First-principles data

With BEEF-vdW, we obtain for CaLa2Ga3 (space group P4/mmm) a DOS near E_F (about ±0.2 eV) of 0.811 states/eV per atom.
With HSE06, we obtain for AgCd2AlTe4 (space group I-42m) (+1.5% biaxial strain in the (001) plane) a lattice constant a of 6.574 Å, a unit-cell edge length c of 12.36 Å, a calculated density of 5.411 g/cm3, a mean NN distance of 2.715 Å, a shortest Cd–neighbor distance in the first coordination shell of 2.845 Å and a distance from Cd to its farthest first-shell neighbor of 2.845 Å.
Calculations on GaBNP (space group Pmc2_1) with PET-OMat-S (machine-learned potential) yield an average volume per atom of 12.0 A^3/atom.
Calculations on Ir2O3 (space group R-3c) with MACE-MPA-0 (machine-learned potential) yield a ΔH_f of -0.38 eV atom⁻¹.